DFT results

a TiN(001)/a-HfO2/TiN(001) MIM stack with an additional O areal density of 5.2 nm⁻² (at interface 2) was studied in HSE06 (remark: one small model of the interface; this method failed its lab check on electron barriers), where its energy separation of the Fermi level above the oxide valence band maximum equals 2.54 eV.